| compound | symmetry | case | theory | remark | result |
|---|---|---|---|---|---|
| Ir3LaNi2 | #191 | neutral La vacancy, 36 atoms per supercell, pure elements as reference | BEEF-vdW | doubtful: it includes the strain energy of another functional's geometry | formation energy 5.97 eV |
| (100) Cr8V surface | #139 | 4.2-Å-thick slab | r2SCAN | doubtful | net magnetic moment 1.72 μB/atom |
| CoGe4Ni | #69 | Ge-site Si, sublattice concentration 1/16 | PBEsol | - | density of states within about 0.4 eV of the Fermi level 0.384 states/eV per atom |
| Ba2IrO6Sc | #225 | O-site C, sublattice concentration 1/18 | r2SCAN | - | density of states within about 0.4 eV of the Fermi level 0.219 states/eV per atom; spin polarisation near the Fermi level -81.10 %; net spin moment of the cell 4 μB; largest spin moment on one atom 0.920 μB |
| (10-10) NiPd2Te6 surface | #162 | 17.9-Å-thick slab | r²SCAN+rVV10 | - | surface energy 0.79 J/m2 |
| Pt2S2SeTe | #11 | - | r²SCAN+D3(BJ) | - | lattice constant a 5.346 Å; lattice constant b 3.710 Å; lattice constant c 12.83 Å |
| C3Hf5N4Zr2 | #8 | N-site O (site 3 of 4), sublattice concentration 1/12 | TM | doubtful: it includes the strain energy of another functional's geometry | substitution energy -1.61 eV |
| CsI4RbTl2 | #10 | neutral Rb vacancy, 32 atoms per supercell, pure elements as reference | r²SCAN+rVV10 | - | formation energy 4.30 eV |
| AsMnMo | - | (110) film, ~8 Å thick, indexed on the ordered crystal's axes, outermost Mn replaced by Ti | PBEsol | - | mean distance to the nearest neighbour 2.358 Å; height between the outermost atoms 6.693 Å; distance from a replaced site to the nearest atom of the rest of the film 2.465 Å |
| Ge2SiSn | #21 | Si-site Pb (site 2 of 2), 8.33% Pb doping | DD-RSH-CAM | doubtful: the k-mesh, or the interpolation on it, may be too coarse | calculated widest gap near the Fermi level 0.716 eV; calculated gap between filled and empty levels 0.716 eV |
| RuTa4 | #87 | - | r2SCAN | - | lattice constant a 7.291 Å; lattice constant c 3.201 Å; density 16.10 g/cm³; mean distance to the nearest neighbour 2.766 Å; shortest distance between two atoms 2.766 Å |
| (110) NaCl-type ruthenium monohydride surface | - | 7.0-Å-thick slab | HISS | - | calculated band gap 0.00 eV |
| In2S2Te | #109 | - | r2SCAN | - | lattice constant a 7.626 Å; lattice constant c 11.08 Å |
| AgZnInSe3 | Cm | (010) surface, 8.3 Å film | BEEF-vdW | - | ionization energy 5.82 eV |
| Al7Co2Cu2 | #12 | - | PBEsol | - | density of states within about 0.4 eV of the Fermi level 0.353 states/eV per atom |
| CoFeIP | #25 | sheet, 1 layer thick | r²SCAN+rVV10 | - | density of states within about 0.2 eV of the Fermi level 0.551 states/eV per atom |